Simulation summary

At the DD-PBE0 on HSE06 geometries level, substitutional Mn (Mn_Ge) in diamond-cubic Ge in No. 227 (at the measured lattice, charge -2, spin 5/2, about Td symmetry, nucleus: Ge with 3 Ge at 2.43 to 2.44 Å and 1 Mn at 2.46 Å, 2.46 Å from the atom with the most spin, mean of 4 alike) (remark: the isotropic part lacks core polarization) shows an isotropic component of the germanium-73 hyperfine tensor of 2.40 MHz and a ⁷³Ge dipolar hyperfine constant T (A∥ = a_iso + 2T) of 0.11 MHz.

At the RPBE//r2SCAN+rVV10 level, the etch step (*NH)(*O)2SiF + H2O(g) → (*O)2SiF(OH)···*NH2 (H2O adding across the Si-N back bond; NH in place of one of the site's O neighbours) on α-cristobalite SiO₂(101) with a single-silanol density of 4.9 × 10^14 cm⁻² (surface unit cell of 1.63 nm²) (remark: not checked against measurements) shows an adsorption energy before reaction (negative if bound) of -0.33 eV and a product energy with respect to the separated reactants of 0.42 eV.